According to DFT-PBE, an isolated sheet of Sn3Se4S2 has a VBM depth below vacuum of 6.16 eV.
At the MACE-MPA-0 (machine-learned potential) level, NbTa3C4 in Cmmm ((001)-plane biaxial strain: +1%) shows a strain energy per atom of 4.718 meV per atom and an average in-plane stress (tensile positive) of 6.620 GPa.
At the PBE+U level, Mn2GdGeC in Cmcm shows a net spin moment of 0.81 Bohr magnetons per atom.
At the SevenNet-l3i5 (machine-learned potential) level, Sn6SSe5 in P2/m shows a GH of 21.53 GPa, an E_VRH of 56.45 GPa, an isotropic Poisson ratio (VRH) of 0.311, an isotropic aggregate VP of 3.686 km/s, a polycrystalline transverse sound velocity of 1.931 km/s and a Debye temperature derived from elastic moduli of 213.6 K.